Relaxed structures from a DFT study of Si on P's site at the P core of the Lomer edge dislocation in InP (F-43m)

They can include metastable forms and reference structures, such as a clean host or a free molecule. Learned potentials proposed many of the starting structures, and made any amorphous part.

The defect in the dipole's cell (In280P279Si, net moment 1 μB), relaxed in r2SCAN:
560
Lattice="20.6708 -20.9767 -2.0937 20.6722 20.9767 2.0832 0 0 16.707" pbc="T T T"
In 20.704 -18.761 -0.006
P 22.865 -17.256 -0.006
P 18.733 -17.204 -0.005
In 21.266 -12.77 -0.005
In 25.399 -12.8 -0.006
In 17.211 -12.651 -0.004
In 13.133 -12.454 -0.004
P 23.35 -11.259 -0.006
P 27.554 -11.345 -0.007
P 19.283 -11.2 -0.004
P 11.023 -11.099 -0.005
P 15.234 -11.102 -0.004
In 8.939 -6.937 -0.009
In 13.105 -6.937 -0.01
In 17.191 -6.832 -0.003
In 21.204 -6.739 -0.005
In 25.362 -6.731 -0.007
In 29.59 -6.65 -0.014
In 33.802 -6.639 -0.011
P 11.022 -5.572 -0.031
P 6.937 -5.432 -0.003
P 15.107 -5.432 -0.005
P 19.124 -5.225 -0.005
P 23.236 -5.222 -0.005
P 27.415 -5.175 -0.006
P 35.987 -5.199 -0.013
P 31.679 -5.071 -0.002
In 9.655 -1.201 -0.042
In 12.388 -1.202 -0.042
In 1.562 -0.762 -0.001
In 5.718 -0.839 -0.009
In 16.324 -0.84 -0.012
In 20.479 -0.762 -0.007
In 24.691 -0.732 -0.006
In 34.415 -0.655 0.009
In 38.686 -0.735 0.001
In 28.98 -0.649 0.003
P 9.102 -2.609 2.03
P 12.943 -2.61 2.03
P 20.238 -20.206 2.082
In 23.126 -15.781 2.082
In 19.007 -15.742 2.082
P 25.284 -14.311 2.082
P 21.115 -14.245 2.083
P 17.118 -14.082 2.084
In 19.299 -9.754 2.084
In 23.368 -9.756 2.082
In 27.553 -9.791 2.081
In 11.022 -9.701 2.083
In 15.224 -9.703 2.084
P 8.92 -8.333 2.083
P 13.124 -8.332 2.082
P 17.27 -8.252 2.084
P 25.452 -8.252 2.082
P 21.314 -8.217 2.083
P 29.619 -8.204 2.081
In 11.022 -4.199 2.061
In 7.047 -4.022 2.088
In 14.998 -4.022 2.087
In 18.895 -3.763 2.083
In 23.01 -3.736 2.082
In 27.257 -3.654 2.081
In 36.085 -3.66 2.079
In 31.737 -3.475 2.08
P 5.266 -2.268 2.087
P 16.78 -2.268 2.084
P 20.871 -2.216 2.083
P 25.033 -2.204 2.082
P 38.349 -2.218 2.079
P 29.345 -2.127 2.081
Si 34.015 -2.116 2.079
In 8.525 2.02 2.074
In 13.518 2.02 2.072
In 4.218 2.19 2.082
In 17.826 2.19 2.079
In 22.011 2.216 2.082
In 37.287 2.247 2.078
In 26.106 2.25 2.082
In 33.468 2.742 2.08
In 29.921 2.764 2.08
P 11.022 3.226 2.081
P 6.473 3.609 2.09
P 15.571 3.608 2.088
P 19.851 3.719 2.084
P 23.986 3.766 2.083
P 27.81 4.074 2.081
P 35.575 4.067 2.08
P 31.701 4.474 2.08
In 8.947 8.021 2.085
In 13.1 8.021 2.084
In 17.317 8.176 2.084
In 21.454 8.202 2.083
In 25.505 8.326 2.082
In 29.583 8.526 2.08
P 11.023 9.613 2.086
P 15.162 9.631 2.085
P 19.37 9.71 2.084
P 23.434 9.775 2.082
P 27.482 9.876 2.081
In 25.524 14.145 2.083
In 17.359 14.231 2.076
In 21.511 14.237 2.083
P 19.48 15.75 2.085
P 23.592 15.75 2.083
In 34.416 -0.655 4.15
In 20.703 -18.762 4.17
P 22.864 -17.256 4.17
P 18.738 -17.198 4.175
In 21.266 -12.771 4.171
In 25.399 -12.801 4.17
In 17.211 -12.651 4.171
In 13.133 -12.452 4.172
P 23.349 -11.259 4.17
P 27.553 -11.345 4.17
P 19.283 -11.2 4.172
P 11.022 -11.098 4.173
P 15.234 -11.101 4.172
In 8.944 -6.938 4.174
In 13.099 -6.938 4.172
In 17.193 -6.833 4.172
In 21.203 -6.739 4.171
In 25.362 -6.731 4.17
In 29.59 -6.65 4.175
In 33.802 -6.639 4.171
P 11.021 -5.558 4.173
P 6.939 -5.435 4.174
P 15.104 -5.434 4.173
P 19.123 -5.224 4.171
P 23.234 -5.222 4.17
P 27.414 -5.175 4.168
P 35.988 -5.199 4.172
P 31.679 -5.072 4.162
In 9.535 -1.37 4.174
In 12.508 -1.37 4.174
In 1.571 -0.763 4.175
In 5.728 -0.836 4.176
In 16.314 -0.836 4.173
In 20.47 -0.763 4.172
In 24.686 -0.731 4.17
In 38.691 -0.735 4.155
In 28.979 -0.649 4.159
P 7.996 0.612 4.175
P 14.048 0.611 4.173
P 3.768 0.748 4.176
P 18.276 0.747 4.172
P 22.476 0.771 4.171
P 26.699 0.831 4.171
P 36.697 0.848 4.18
P 30.578 1.388 4.173
P 32.81 1.394 4.189
In 11.023 4.823 4.174
In 6.66 5.111 4.175
In 15.385 5.11 4.173
In 19.59 5.195 4.172
In 23.713 5.231 4.171
In 27.697 5.506 4.169
In 35.691 5.5 4.165
In 31.695 5.823 4.168
P 8.922 6.452 4.175
P 13.123 6.452 4.174
P 17.432 6.664 4.173
P 21.605 6.725 4.171
P 25.597 6.895 4.17
P 29.589 7.136 4.168
P 33.801 7.135 4.168
In 11.025 11.182 4.174
In 15.165 11.188 4.173
In 19.351 11.215 4.172
In 23.417 11.222 4.171
In 27.492 11.275 4.169
P 17.269 12.717 4.173
P 25.446 12.724 4.17
P 13.095 12.775 4.174
P 21.402 12.757 4.171
In 19.702 17.244 4.172
In 23.822 17.214 4.17
P 21.849 18.76 4.171
In 36.108 -3.665 6.245
In 31.716 -3.517 6.247
P 20.225 -20.206 6.258
In 23.124 -15.782 6.259
In 19.007 -15.739 6.262
P 25.283 -14.313 6.257
P 21.115 -14.243 6.261
P 17.12 -14.077 6.262
In 19.299 -9.753 6.259
In 23.368 -9.756 6.258
In 27.549 -9.796 6.26
In 11.022 -9.699 6.262
In 15.224 -9.701 6.26
P 8.919 -8.332 6.264
P 13.124 -8.332 6.263
P 17.271 -8.251 6.26
P 25.452 -8.253 6.258
P 21.314 -8.217 6.259
P 29.617 -8.211 6.261
In 11.021 -4.2 6.287
In 7.043 -4.022 6.261
In 14.998 -4.022 6.26
In 18.899 -3.763 6.26
In 23.019 -3.736 6.258
In 27.273 -3.658 6.254
P 9.1 -2.611 6.317
P 12.941 -2.61 6.318
P 5.26 -2.27 6.263
P 16.781 -2.269 6.261
P 20.876 -2.217 6.26
P 25.047 -2.204 6.258
P 38.334 -2.206 6.25
P 29.373 -2.115 6.254
P 34.023 -2.103 6.275
In 8.525 2.019 6.276
In 13.517 2.019 6.275
In 4.217 2.19 6.269
In 17.826 2.189 6.266
In 22.011 2.215 6.261
In 26.105 2.25 6.257
In 37.295 2.259 6.251
In 29.917 2.763 6.257
In 33.467 2.776 6.258
P 11.022 3.225 6.268
P 6.473 3.609 6.26
P 15.571 3.607 6.258
P 19.851 3.719 6.26
P 23.985 3.766 6.259
P 27.808 4.075 6.26
P 35.582 4.078 6.261
P 31.686 4.486 6.265
In 8.947 8.021 6.264
In 13.1 8.021 6.263
In 17.317 8.176 6.261
In 21.454 8.201 6.26
In 25.505 8.326 6.258
In 29.584 8.526 6.256
P 11.023 9.612 6.262
P 15.162 9.631 6.261
P 19.37 9.71 6.261
P 23.433 9.775 6.259
P 27.482 9.875 6.257
In 25.522 14.144 6.258
In 17.359 14.231 6.27
In 21.511 14.237 6.26
P 19.481 15.75 6.259
P 23.593 15.752 6.259
In 20.696 -18.764 8.348
P 22.856 -17.257 8.347
P 18.728 -17.205 8.348
In 21.267 -12.768 8.348
In 25.398 -12.803 8.346
In 17.212 -12.646 8.349
P 23.351 -11.259 8.347
P 27.552 -11.348 8.348
P 19.285 -11.197 8.348
P 15.235 -11.097 8.35
In 17.192 -6.831 8.348
In 21.206 -6.739 8.348
In 25.364 -6.731 8.346
In 29.589 -6.65 8.345
In 33.805 -6.652 8.344
P 19.125 -5.225 8.348
P 23.238 -5.222 8.347
P 27.419 -5.172 8.345
P 35.971 -5.176 8.343
P 31.695 -5.063 8.345
In 20.481 -0.763 8.35
In 24.694 -0.734 8.346
In 38.688 -0.737 8.338
In 28.98 -0.649 8.341
In 34.416 -0.649 8.35
P 18.291 0.741 8.349
P 22.487 0.77 8.348
P 26.705 0.83 8.346
P 36.686 0.838 8.342
P 30.58 1.382 8.346
P 32.814 1.385 8.345
In 15.386 5.106 8.349
In 19.591 5.195 8.349
In 23.714 5.231 8.348
In 27.697 5.508 8.347
In 35.692 5.51 8.346
P 17.432 6.662 8.347
P 21.606 6.725 8.348
P 25.596 6.896 8.347
P 29.584 7.143 8.349
P 33.8 7.141 8.347
In 23.417 11.222 8.347
In 27.491 11.277 8.345
P 25.445 12.725 8.346
P 21.402 12.756 8.348
In 19.69 17.24 8.344
In 23.813 17.214 8.347
P 21.836 18.76 8.346
In 13.134 -12.445 8.35
P 11.021 -11.095 8.352
In 8.937 -6.938 8.358
In 13.104 -6.938 8.357
P 11.021 -5.573 8.379
P 6.936 -5.433 8.352
P 15.106 -5.432 8.351
In 9.652 -1.202 8.389
In 12.387 -1.202 8.389
In 1.558 -0.764 8.353
In 5.715 -0.84 8.359
In 16.324 -0.84 8.357
P 7.931 0.624 8.355
P 14.11 0.624 8.354
P 3.749 0.742 8.353
In 11.022 4.822 8.36
In 6.659 5.107 8.351
In 31.691 5.836 8.351
P 8.92 6.45 8.352
P 13.124 6.449 8.351
In 11.024 11.175 8.353
In 15.166 11.182 8.351
In 19.354 11.21 8.353
P 17.272 12.708 8.357
P 13.094 12.768 8.35
P 20.223 -20.206 10.438
In 23.122 -15.782 10.436
In 19.007 -15.739 10.434
P 25.279 -14.311 10.435
P 21.113 -14.243 10.435
P 17.12 -14.078 10.435
In 19.3 -9.752 10.437
In 23.37 -9.757 10.435
In 27.551 -9.794 10.434
In 11.021 -9.697 10.441
In 15.227 -9.702 10.441
P 8.915 -8.335 10.446
P 13.127 -8.335 10.445
P 17.272 -8.25 10.437
P 25.454 -8.251 10.435
P 21.317 -8.217 10.436
P 29.622 -8.206 10.434
In 11.021 -4.136 10.447
In 7.053 -4.014 10.442
In 14.988 -4.014 10.441
In 18.904 -3.763 10.438
In 23.024 -3.736 10.436
In 27.273 -3.66 10.435
In 36.116 -3.666 10.433
In 31.702 -3.515 10.434
P 9.072 -2.586 10.447
P 12.97 -2.586 10.447
P 5.249 -2.278 10.442
P 16.792 -2.277 10.439
P 20.884 -2.218 10.437
P 25.052 -2.205 10.436
P 38.333 -2.204 10.432
P 29.371 -2.113 10.434
P 34.021 -2.114 10.433
In 8.504 2.019 10.446
In 13.537 2.02 10.444
In 4.207 2.187 10.443
In 17.835 2.187 10.439
In 22.016 2.214 10.437
In 26.11 2.248 10.435
In 37.282 2.25 10.432
In 29.92 2.761 10.434
In 33.471 2.763 10.434
P 11.021 3.214 10.44
P 6.458 3.615 10.44
P 15.584 3.614 10.438
P 19.857 3.719 10.437
P 23.99 3.765 10.435
P 27.812 4.074 10.434
P 35.579 4.077 10.433
P 31.694 4.478 10.434
In 8.945 8.017 10.441
In 13.101 8.017 10.441
In 17.317 8.172 10.437
In 21.455 8.2 10.438
In 25.504 8.328 10.435
In 29.579 8.534 10.435
P 11.022 9.608 10.44
P 15.163 9.628 10.439
P 19.371 9.707 10.44
P 23.432 9.776 10.435
P 27.477 9.881 10.435
In 25.522 14.146 10.434
In 17.353 14.24 10.437
In 21.508 14.237 10.436
P 19.476 15.753 10.436
P 23.588 15.751 10.436
In 20.7 -18.762 12.527
P 22.859 -17.255 12.524
P 18.735 -17.198 12.521
In 21.265 -12.77 12.525
In 25.398 -12.803 12.524
In 17.214 -12.653 12.527
In 13.134 -12.452 12.528
P 23.349 -11.26 12.524
P 27.552 -11.348 12.521
P 19.283 -11.198 12.526
P 11.022 -11.099 12.528
P 15.237 -11.104 12.527
In 8.944 -6.923 12.529
In 13.098 -6.923 12.528
In 17.194 -6.832 12.526
In 21.208 -6.739 12.525
In 25.365 -6.731 12.524
In 29.589 -6.65 12.523
In 33.805 -6.652 12.522
P 11.021 -5.549 12.528
P 6.93 -5.435 12.528
P 15.112 -5.435 12.526
P 19.128 -5.227 12.526
P 23.241 -5.222 12.525
P 27.42 -5.172 12.524
P 35.97 -5.177 12.523
P 31.695 -5.063 12.523
In 9.651 -1.218 12.528
In 12.39 -1.219 12.528
In 1.556 -0.764 12.531
In 5.716 -0.84 12.529
In 16.323 -0.84 12.526
In 20.482 -0.764 12.525
In 24.695 -0.734 12.525
In 38.687 -0.736 12.526
In 28.981 -0.649 12.528
In 34.416 -0.649 12.516
P 7.933 0.619 12.528
P 14.108 0.619 12.527
P 3.748 0.74 12.53
P 18.293 0.74 12.525
P 22.488 0.77 12.525
P 26.706 0.83 12.525
P 36.685 0.838 12.522
P 30.58 1.382 12.522
P 32.814 1.385 12.522
In 11.022 4.815 12.527
In 6.654 5.111 12.528
In 15.39 5.109 12.526
In 19.593 5.194 12.525
In 23.716 5.229 12.524
In 27.697 5.507 12.522
In 35.692 5.51 12.52
In 31.691 5.836 12.517
P 8.92 6.447 12.528
P 13.124 6.446 12.527
P 17.436 6.664 12.526
P 21.609 6.724 12.525
P 25.596 6.895 12.522
P 29.584 7.143 12.52
P 33.8 7.141 12.52
In 11.024 11.173 12.527
In 15.167 11.181 12.526
In 19.349 11.215 12.525
In 23.415 11.223 12.523
In 27.488 11.276 12.527
P 17.265 12.719 12.526
P 25.442 12.726 12.523
P 13.095 12.768 12.527
P 21.399 12.758 12.524
In 19.688 17.239 12.526
In 23.807 17.214 12.526
P 21.828 18.758 12.525
P 20.23 -20.206 14.614
In 23.125 -15.781 14.613
In 19.007 -15.742 14.615
P 25.284 -14.312 14.614
P 21.114 -14.244 14.613
P 17.119 -14.082 14.616
In 19.299 -9.754 14.615
In 23.368 -9.757 14.612
In 27.55 -9.796 14.609
In 11.022 -9.698 14.615
In 15.226 -9.703 14.613
P 8.917 -8.336 14.611
P 13.127 -8.335 14.61
P 17.271 -8.251 14.615
P 25.452 -8.253 14.612
P 21.315 -8.217 14.613
P 29.617 -8.211 14.608
In 11.021 -4.135 14.607
In 7.053 -4.014 14.613
In 14.989 -4.015 14.612
In 18.904 -3.763 14.613
In 23.023 -3.736 14.614
In 27.275 -3.658 14.616
In 36.106 -3.665 14.62
In 31.716 -3.516 14.62
P 9.072 -2.585 14.608
P 12.971 -2.586 14.608
P 5.25 -2.277 14.615
P 16.792 -2.277 14.612
P 20.884 -2.218 14.614
P 25.051 -2.205 14.614
P 38.331 -2.206 14.613
P 29.374 -2.115 14.615
P 34.022 -2.102 14.591
In 8.504 2.021 14.61
In 13.538 2.021 14.609
In 4.209 2.188 14.616
In 17.834 2.187 14.612
In 22.014 2.215 14.613
In 26.107 2.25 14.614
In 37.294 2.259 14.613
In 29.917 2.763 14.611
In 33.467 2.776 14.61
P 11.022 3.215 14.614
P 6.459 3.616 14.616
P 15.584 3.615 14.615
P 19.856 3.719 14.614
P 23.988 3.767 14.613
P 27.808 4.076 14.609
P 35.581 4.079 14.605
P 31.686 4.486 14.602
In 8.945 8.017 14.614
In 13.101 8.017 14.613
In 17.318 8.173 14.615
In 21.456 8.2 14.612
In 25.503 8.324 14.612
In 29.583 8.526 14.612
P 11.022 9.608 14.615
P 15.163 9.628 14.614
P 19.371 9.707 14.611
P 23.433 9.776 14.612
P 27.479 9.872 14.612
In 25.52 14.146 14.612
In 17.352 14.24 14.615
In 21.506 14.236 14.614
P 23.585 15.749 14.613
P 19.474 15.753 14.615
P 7.933 0.625 16.701
P 14.11 0.625 16.7
P 3.754 0.743 16.705
P 18.29 0.742 16.701
P 22.484 0.771 16.701
P 26.702 0.831 16.701
P 36.694 0.848 16.684
P 30.578 1.388 16.695
P 32.81 1.394 16.679
In 11.023 4.822 16.695
In 6.659 5.108 16.706
In 15.386 5.107 16.704
In 19.591 5.195 16.702
In 23.713 5.231 16.702
In 27.697 5.506 16.7
In 35.692 5.5 16.701
In 31.695 5.823 16.699
P 13.124 6.45 16.703
P 8.921 6.45 16.704
P 17.432 6.663 16.705
P 21.606 6.726 16.702
P 25.597 6.894 16.701
P 29.589 7.136 16.7
P 33.801 7.135 16.698
In 11.024 11.175 16.702
In 15.166 11.182 16.702
In 19.354 11.21 16.699
In 23.418 11.223 16.701
In 27.49 11.274 16.698
P 17.271 12.708 16.696
P 25.445 12.725 16.701
P 13.094 12.768 16.704
P 21.402 12.756 16.702
In 19.686 17.24 16.706
In 23.807 17.214 16.701
P 21.829 18.758 16.703
